DFT results

r2SCAN predicts that Zr₄NiPd (space group I422) has an electronic density of states near the Fermi level (within about 0.2 eV) of 1.019 states/eV per atom.

LDA predicts that BaIn₅ (space group P6/mmm) has an electronic density of states near the Fermi level (within about 0.2 eV) of 0.489 states/eV per atom.

r2SCAN+SOC predicts that HfZrAg₂Cu₂Al₂ (space group P-4m2) has an electronic density of states near the Fermi level (within about 0.2 eV) of 0.325 states/eV per atom.

mBEEF predicts that SrNiCu₂ (space group R-3m) has an electronic density of states near the Fermi level (within about 0.2 eV) of 0.459 states/eV per atom and an average vF of 5.243 10⁵ m/s.

LDA predicts that Ag₃Te (space group Pm-3m) has an electronic density of states near the Fermi level (within about 0.2 eV) of 0.233 states/eV per atom and an average vF of 10.42 10⁵ m/s.

PBEsol gives Ir2AuZn4 (space group Cmmm) an electronic density of states near the Fermi level (within about 0.2 eV) of 0.271 states/eV per atom, a Voigt–Reuss–Hill shear modulus of 65.30 GPa, a polycrystalline Young's modulus (Hill) of 173.8 GPa, an isotropic Poisson ratio (VRH) of 0.331, a longitudinal sound velocity vl (polycrystalline) of 4.424 km/s and a vt (polycrystal) of 2.223 km/s.

HSE06 gives SrZrPt₂ (space group P4/mmm) an electronic density of states near the Fermi level (within about 0.2 eV) of 0.495 states/eV per atom, a Voigt–Reuss–Hill shear modulus of 39.97 GPa, a polycrystalline Young's modulus (Hill) of 104.8 GPa, an elastic constant C11 of 163.0 GPa, an elastic constant C12 of 72.78 GPa and an elastic constant C13 of 49.40 GPa.

r2SCAN gives InYAuAg (space group F-43m) an electronic density of states near the Fermi level (within about 0.2 eV) of 0.348 states/eV per atom, a Voigt–Reuss–Hill shear modulus of 26.01 GPa, a polycrystalline Young's modulus (Hill) of 71.45 GPa, an elastic constant C11 of 111.4 GPa, an elastic constant C12 of 85.56 GPa and an elastic constant C44 of 41.43 GPa.

AM05 predicts that Rh3PtGa2 (space group P2/m) (+1% biaxial strain in the (001) plane) has an electronic density of states near the Fermi level (within about 0.2 eV) of 0.731 states/eV per atom.

HSE06 predicts that TaRuIrAl (space group Pmmm) has an electronic density of states near the Fermi level (within about 0.2 eV) of 0.344 states/eV per atom and an average vF of 6.086 10⁵ m/s.

r2SCAN+rVV10 gives Hf3Ru2Pd (space group P4/mmm) an electronic density of states near the Fermi level (within about 0.2 eV) of 0.565 states/eV per atom.

r2SCAN+SOC predicts that BaCaIrAgN (space group Imma) has an electronic density of states near the Fermi level (within about 0.2 eV) of 0.432 states/eV per atom.

r2SCAN gives YPdMgGe₂ (space group I-4m2) an electronic density of states near the Fermi level (within about 0.2 eV) of 0.212 states/eV per atom.

r2SCAN predicts that Ti₃Sn (space group Pm-3m) (-1.6% biaxial strain in the (001) plane) has an electronic density of states near the Fermi level (within about 0.2 eV) of 1.231 states/eV per atom, an average vF of 2.117 10⁵ m/s, a ΔE vs. the undeformed cell of 2.654 meV/atom and a direction-averaged in-plane stress σip (positive for tension) of -1.333 GPa.

r2SCAN-L predicts that ZrGaAl₂ (space group I4/mmm) has an electronic density of states near the Fermi level (within about 0.2 eV) of 0.311 states/eV per atom and an average vF of 6.683 10⁵ m/s.

SCAN predicts that Sc₂SbSe (space group P4/mmm) (on the lattice of In2SbSe) has an electronic density of states near the Fermi level (within about 0.2 eV) of 0.562 states/eV per atom and an average vF of 4.648 10⁵ m/s.